{"compound": "AgIn", "space_group": "P4/mmm", "system": "biaxially strained by -1% in the (100) plane", "method": "PET-OMat-S (machine-learned potential)", "softest optical mode frequency at q = 0 (negative if unstable) [1/cm]": 72.66}
{"compound": "zinc metasilicate", "space_group": "C2/m", "method": "PET-MAD-S 1.6+D3(BJ) (machine-learned potential)", "softest optical mode frequency at q = 0 (negative if unstable) [1/cm]": 111.7}
{"compound": "Ge3SiO8", "space_group": "C2", "system": "+0.8% biaxial strain in the (010) plane", "method": "PBE", "softest optical mode frequency at q = 0 (negative if unstable) [1/cm]": 65.74, "mean electronic dielectric constant ε_∞": 2.692, "static refractive index n(0) averaged over directions": 1.641}
{"compound": "SnPt2S6", "space_group": "P-31m", "method": "SevenNet-l3i5+D3(BJ) (machine-learned potential)", "softest optical mode frequency at q = 0 (negative if unstable) [1/cm]": 68.13}
{"compound": "double perovskite Cs2NaBiF6", "method": "PBE+U", "softest optical mode frequency at q = 0 (negative if unstable) [1/cm]": -43.18}
{"compound": "InScO3", "space_group": "P6_3/mmc", "method": "PBEsol", "softest optical mode frequency at q = 0 (negative if unstable) [1/cm]": 69.31, "mean electronic dielectric constant ε_∞": 4.680, "static refractive index n(0) averaged over directions": 2.163, "optical anisotropy Δn (n_e − n_o)": -0.014}
{"compound": "ordered Ba0.5Ca0.5TiO3", "space_group": "R3m", "method": "rigid-ion Morse (force field)", "remark": "doubtful", "softest optical mode frequency at q = 0 (negative if unstable) [1/cm]": 45.37}
{"compound": "Si5C3", "space_group": "P-43m", "system": "(001) in-plane biaxial strain of +3%, no out-of-plane cell relaxation", "method": "Tersoff (force field)", "softest optical mode frequency at q = 0 (negative if unstable) [1/cm]": 273.4}
{"compound": "cubic K2AgSbCl6", "system": "P = 1 GPa", "method": "PBEsol", "softest optical mode frequency at q = 0 (negative if unstable) [1/cm]": -66.38}
{"compound": "ordered TlCl0.5I0.5", "space_group": "P4/mmm", "method": "MACE-MPA-0 (machine-learned potential)", "softest optical mode frequency at q = 0 (negative if unstable) [1/cm]": -39.23}
{"compound": "SnSeTe", "system": "isolated sheet", "method": "PET-OMat-S (machine-learned potential)", "softest optical mode frequency at q = 0 (negative if unstable) [1/cm]": -26.48}
{"compound": "ordered AlAs0.25P0.75", "space_group": "P-43m", "system": "biaxially strained by -0.75% in the (111) plane", "method": "MACE-MPA-0 (machine-learned potential)", "softest optical mode frequency at q = 0 (negative if unstable) [1/cm]": 123.6}
{"compound": "HfAg3C", "space_group": "Pm-3m", "method": "MACE-MPA-0 (machine-learned potential)", "softest optical mode frequency at q = 0 (negative if unstable) [1/cm]": -120.2}
{"compound": "Zr2Rh", "space_group": "I4/mcm", "system": "biaxially strained by -0.75% in the (001) plane", "method": "PBEsol", "softest optical mode frequency at q = 0 (negative if unstable) [1/cm]": 94.13}
{"compound": "HfZrO4", "space_group": "P-4m2", "system": "at 4 GPa", "method": "PBEsol", "softest optical mode frequency at q = 0 (negative if unstable) [1/cm]": 117.8}
{"compound": "BaSrTi2O6", "space_group": "Amm2", "method": "r2SCAN", "softest optical mode frequency at q = 0 (negative if unstable) [1/cm]": -61.97}